{"formula": "dissociative electron attachment to gas-phase TeBr(NH2) yielding Br⁻ and Te(NH2)", "xc": "r2SCAN-D4//ωB97X-D3(BJ)", "remark": "not checked against measurements", "E_th (thermochemical, 0 K) [eV]": -0.99}
{"formula": "gas-phase dissociative ionization e⁻ + AlMe2(tBu) → AlMe(tBu)⁺ + CH3 + 2 e⁻", "xc": "CCSD(T)//ωB97X-D3(BJ)", "remark": "not checked against measurements", "E_th (thermochemical, 0 K) [eV]": 9.54}
{"formula": "Mo(OH) + Cl⁺ + 2e⁻ channel in the electron ionization of gas-phase MoCl(OH)", "xc": "PBE0-D3(BJ)//ωB97X-D3(BJ)", "remark": "not checked against measurements", "E_th (thermochemical, 0 K) [eV]": 17.18}
{"formula": "gas-phase dissociative electron attachment e⁻ + SiH3(NHtBu) → SiH3 + NHtBu⁻", "xc": "CCSD(T)//ωB97X-D3(BJ)", "remark": "not checked against measurements", "E_th (thermochemical, 0 K) [eV]": 3.30}
{"formula": "gas-phase dissociative ionization e⁻ + MnMe(CO) → Mn(CO) + CH3⁺ + 2 e⁻", "xc": "ωB97M-V//ωB97X-D3(BJ)", "remark": "not checked against measurements; a structure keeps a stray imaginary mode; a ligand is only loosely held, with no true bond", "E_th (thermochemical, 0 K) [eV]": 11.66}
{"formula": "gas-phase electron-impact dissociative ionization e + SnH3(NCO) → SnH3⁺ + NCO + 2e", "xc": "ωB97M-V//ωB97X-D3(BJ)", "remark": "not checked against measurements", "E_th (thermochemical, 0 K) [eV]": 11.43}
{"formula": "gas-phase dissociative electron attachment e⁻ + Ge(vinyl)2 → Ge(vinyl)⁻ + C2H3", "xc": "ωB97M-V//ωB97X-D3(BJ)", "remark": "not checked against measurements", "E_th (thermochemical, 0 K) [eV]": 2.25}
{"formula": "the gas-phase dissociative electron attachment e⁻ + TaCl4(O2CH) → TaCl4 + O2CH⁻", "xc": "ωB97M-V//ωB97X-D3(BJ)", "remark": "not checked against measurements", "E_th (thermochemical, 0 K) [eV]": 0.72}
{"formula": "gas-phase ion-pair formation e⁻ + CH2NMe2 → CH3N(CH)CH3⁺ + H⁻ + e⁻", "case": "parent molecule: dimethylaminomethyl radical", "xc": "CCSD(T)//ωB97X-D3(BJ)", "remark": "not checked against measurements", "E_th (thermochemical, 0 K) [eV]": 9.71}
{"formula": "gas-phase dissociative ionization e⁻ + LaCl2(NHMe) → LaCl2⁺ + NHMe + 2 e⁻", "xc": "B2GP-PLYP-D3(BJ)//ωB97X-D3(BJ)", "remark": "not checked against measurements", "E_th (thermochemical, 0 K) [eV]": 9.84}
{"formula": "electron-impact ion-pair formation from gas-phase CHFI giving CFI⁺ and H⁻", "xc": "B2GP-PLYP-D3(BJ)//ωB97X-D3(BJ)", "remark": "not checked against measurements", "E_th (thermochemical, 0 K) [eV]": 12.06}
{"formula": "gas-phase dissociative electron attachment e⁻ + ZnEt(OSiMe3) → ZnEt + OSiMe3⁻", "xc": "r2SCAN-D4//ωB97X-D3(BJ)", "remark": "not checked against measurements", "E_th (thermochemical, 0 K) [eV]": 1.59}